Computed values

With optB88-vdW//rev-vdW-DF2, we obtain for the reaction Ru(CH3)Cp(CO)2* → Ru(CH3)(CO)2* + (Cp)* on Ru(0001) (remark: the same calculation in rev-vdW-DF2 missed its lab check; it probably has a faster way to split; DFT didn't follow the whole path) an intrinsic activation energy of the surface step, from the adsorbed reactant of 0.68 eV and an apparent activation energy relative to the gas-phase reactant of -1.97 eV.